Simulation summary

Calculations on the C-C pair (C_Si–C_Si) in 4H-silicon carbide (4H polytype, charge +1, spin 1/2, on the quasi-cubic site of Si and the quasi-cubic site of Si, about C1 symmetry, nucleus: C with 3 C at 1.52 to 1.53 Å, part of the defect, 2.73 Å from the atom with the most spin) with DD-PBE0 on HSE06 geometries yield an isotropic HFCC for ¹³C of 9.18 MHz, an axial component b of the carbon-13 hyperfine tensor (A∥ = a + 2b) of -1.58 MHz and a spin density integrated over the atom's Voronoi cell of -0.003 electrons.
Calculations on the Al-Sn pair (Al_C–Sn_C) in cubic carbon (Fd-3m) (charge 0, spin 1/2, about Cs symmetry, nucleus: C with 4 C at 1.50 to 1.55 Å, 4.33 Å from the atom with the most spin, mean of 2 alike) with DD-PBE0 on HSE06 geometries yield an isotropic HFCC for ¹³C of 17.1 MHz, an axial component b of the carbon-13 hyperfine tensor (A∥ = a + 2b) of 1.67 MHz and a spin density integrated over the atom's Voronoi cell of 0.016 electrons.